[r2SCAN] monoclinic Na₁₅Ag(CN₂)₈ (space group #8): shear modulus = 22 GPa, Young's modulus = 57 GPa
[r2SCAN] orthorhombic Ta₅B₂C₄ (space group #71): shear modulus = 105 GPa, Young's modulus = 283 GPa
[r2SCAN] Pd3Hg7 (space group P21/m): shear modulus = 21 GPa, Young's modulus = 57 GPa
[PBEsol] tetragonal TiVAl₂ (space group #139): shear modulus = 64 GPa, Young's modulus = 167 GPa
[r2SCAN] triclinic CeHf₇O₁₆ (space group #1): shear modulus = 105 GPa, Young's modulus = 270 GPa
[r2SCAN] trigonal Na₂IrN (space group #151): shear modulus = 19 GPa, Young's modulus = 50 GPa
[r2SCAN] hexagonal Hf₁₁Al₃B₁₆ (space group #187): shear modulus = 164 GPa, Young's modulus = 385 GPa
[r2SCAN] hexagonal Sr₂CoTaO₆ (space group #194): shear modulus = 93 GPa, Young's modulus = 236 GPa
[r2SCAN] triclinic Cs₄Cd₆S₉ (space group #2): shear modulus = 10 GPa, Young's modulus = 25 GPa
[r2SCAN] orthorhombic Ba₃MgSn₃ (space group #59): shear modulus = 19 GPa, Young's modulus = 46 GPa
[r²SCAN+rVV10] monoclinic NaSi (sodium monosilicide) (space group #15): shear modulus = 13 GPa, Young's modulus = 32 GPa
[r2SCAN] hexagonal Be₅TiN₄ (space group #194): shear modulus = 204 GPa, Young's modulus = 472 GPa
[PBEsol] tetragonal LiY₄AlSi₂ (space group #140): shear modulus = 34 GPa, Young's modulus = 87 GPa
[r2SCAN] tetragonal Co₆Pt₁₈BP₃ (space group #123): shear modulus = 74 GPa, Young's modulus = 200 GPa
[r2SCAN] monoclinic Na₇GdBe₈GaO₄(AsO₄)₇ (space group #5): shear modulus = 39 GPa, Young's modulus = 99 GPa
[r²SCAN+rVV10] tetragonal Ba₃B₁₄ (space group #123): shear modulus = 75 GPa, Young's modulus = 175 GPa